Simulation summary

Formula & System & Functional & Remark & Gallium-71 quadrupolar coupling C_Q [MHz] \\
\hline
a-InGaZnO4 & Ga atom (bonded to 4 O; to 5 O without the defect; 2.45 Å from the defect) at interstitial H (charge +1; as a hydroxyl; nearest metals Ga at 2.4 Å, Zn at 2.6 Å, Ga at 2.6 Å, Ga at 3.1 Å and Zn at 3.1 Å) & HSE06 on r²SCAN geometries & such values missed their lab check; a learned potential made the glass; the sign means little, as η is near 1 & 16.7 \\